DFT results

PBEsol gives B4CN2 [I4_1/amd] a density of 3.12 g/cm³, an energy above competing phases of 240 meV/atom and a states at Fermi level of 0.12 per eV per atom.
PBE0 gives RbTlEr4Ta2W4O24 [P2_1] a density of 5.42 g/cm³ and an energy above competing phases of 52 meV/atom.
r2SCAN+rVV10 predicts that NH4In4IBr4 [P-4] has a density of 4.77 g/cm³ and a cohesive energy of 2.91 eV/atom.
SCAN gives Tl2Nb2O7 [I2_12_12_1] a density of 7.75 g/cm³.
r2SCAN+rVV10 predicts that LaTe2S [I4_1/amd] has a density of 6.16 g/cm³, an energy above competing phases of -21 meV/atom, a cohesive energy of 4.57 eV/atom and a states at Fermi level of 0.16 per eV per atom.
vdW-DF3-opt2 predicts that Cs2Cl [I4/mmm] has a density of 3.18 g/cm³, an energy above competing phases of 88 meV/atom and a states at Fermi level of 0.45 per eV per atom.
r²SCAN predicts that AgGa2Si2AsP4 [C2] has a density of 4.12 g/cm³, an energy above competing phases of 6 meV/atom and a cohesive energy of 3.72 eV/atom.
r²SCAN gives CaAlB3O7 [Pc] a density of 3.23 g/cm³, an energy above competing phases of 90 meV/atom and a cohesive energy of 6.54 eV/atom. As measured, CaAlB3O7 (johachidolite, Cmme) has a density of 3.37 g/cm³ (measured specific gravity).